* O6 Sr2 Ti1 Zr1 (I4/m), neutral point defect V_O (site 2 of 2), 40-site supercell, all Δμ = 0 relative to the elemental phases: MACE-MPA-0+D3(BJ) (machine-learned potential) energy of formation 5.60 eV
* Be2GeSiAs4 (I-4), neutral Si vacancy, 40-atom cell, from the pure elements: GGA-PBEsol energy of formation 3.54 eV
* delta′-niobium nitride (P6₃/mmc), neutral point defect Nᵢ, 36-atom cell, Nb-rich growth conditions: SevenNet-0 (machine-learned potential) energy of formation 3.91 eV
* Ge5 N8 Si1 (I4̄), neutral point defect Siᵢ, 28-site supercell, all Δμ = 0 relative to the elemental phases: PBE+D3(BJ) (remark: doubtful: it includes the strain energy of another functional's geometry) energy of formation 5.31 eV
* Cd1 Mg2 Te4 Zn1 (P3m1), neutral point defect V_Zn, 32-site supercell, all Δμ = 0 relative to the elemental phases: GGA-PBEsol (remark: doubtful) energy of formation 2.42 eV
* Cd2 S1 Se1 (R3̄m), neutral point defect V_Se, 28-site supercell, all Δμ = 0 relative to the elemental phases: GGA-PBEsol energy of formation 1.52 eV
* Ge1 Si3 W2 (P2/m), neutral point defect Ge_Si (next to 1 Ge, 4 Si and 5 W), 24-site supercell, all Δμ = 0 relative to the elemental phases: SevenNet-0 (machine-learned potential) energy of formation 0.70 eV
* Ti8N5 (P-4m2), neutral Ti vacancy (site 3 of 4), 26-atom cell, Ti-rich: LDA (remark: doubtful: it includes the strain energy of another functional's geometry) energy of formation 5.19 eV